Formula  Space group  System  Method  Remark  Vertical emission energy for radiative hole capture at charge state +2 [eV]  Vertical photoionization energy for hole emission from charge state +3 [eV]
monoclinic HfO2  P21/c  C on O's site, on the O site with 3 Hf neighbours at a mean 2.08 Å, net spin 1 μB at charge +3 and 0 μB at charge +2  DFT (r2SCAN)  it has rearranged away from the named sites; one charge is never the lowest (negative U); the spin is unsure; the host also self-traps holes; such energies were too low in their lab check  1.10  3.29